{"compound": "C18H4F4N4Se4", "space_group": "P-1", "system": "on the lattice of C18H4F4N4S4", "method": "r²SCAN+D3(BJ)", "remark": "doubtful", "mean electron effective mass [m_e]": 1.64}